cubic CaTiO$_{3}$ (Pm$\bar{3}$m) (keeping the PbTiO$_{3}$ lattice) was studied in r²SCAN, where its average electron effective mass equals 0.63 m0. Within PW91, tetragonal Sr$_{2}$ZrSnO$_{6}$ (P4/m) is found to have an average electron effective mass of 0.42 m0. tetragonal Cs$_{3}$NbO$_{8}$ (I$\bar{4}$2m) was studied in GGA-PBE, where its average electron effective mass equals 1.92 m0. orthorhombic ordered Mg$_{0.6}$Zn$_{0.4}$O (Immm) was studied in GGA-PBEsol, where its average electron effective mass equals 0.29 m0. monoclinic Hg$_{2}$ZnTe$_{3}$ (C2) was studied in LDA, where its average electron effective mass equals 0.22 m0. Within GGA-PBE, trigonal ordered Mg$_{0.25}$Cd$_{0.25}$Zn$_{0.5}$Se (P3m1) is found to have an average electron effective mass of 0.10 m0. SiGe (P3m1) (+2.25% shear strain between [1-100] and [0001]) was studied in rSCAN, where its average electron effective mass equals 0.23 m0. Within PBE+U, tetragonal CaTa$_{2}$O$_{6}$ (P4$_{2}$/mnm) is found to have an average electron effective mass of 2.33 m0.